First-principles data

At the HISS level, tetragonal ZrMoSi6 (P4/mmm, #123) (lattice fixed to that of ZrMoAl6) shows a computed band gap Eg of 0.0 eV.